Simulation summary

Calculations on Hf2ZrMoO8 (space group Pmm2, no. 25) with PBE yield a heat of formation of -2.94 eV atom⁻¹.
With WC, we obtain for KNaHI (space group P4mm, no. 99) a heat of formation of -0.90 eV atom⁻¹.
Calculations on Pb2ZrTiO6 (space group Amm2) with r2SCAN (remark: doubtful: it includes the strain energy of another functional's geometry) yield a heat of formation of -2.68 eV atom⁻¹.
Calculations on Zr2CN (space group Fmmm, no. 69) with LDA (remark: doubtful: it includes the strain energy of another functional's geometry) yield a heat of formation of -1.61 eV atom⁻¹.
With PBE+D3(BJ), we obtain for TaSnSe4 (space group P-3m1, no. 164) a heat of formation of -0.52 eV atom⁻¹.
With PET-OMat-S (machine-learned potential), we obtain for RuNiTi2 (space group P4/mmm, no. 123) a heat of formation of -0.54 eV atom⁻¹.
With SevenNet-0+D3(BJ) (machine-learned potential), we obtain for Sr2OCl2 (space group Cmmm, no. 65) a heat of formation of -2.65 eV atom⁻¹.
With PBEsol, we obtain for TiHf3C3N (space group R3m, no. 160) a heat of formation of -1.25 eV atom⁻¹.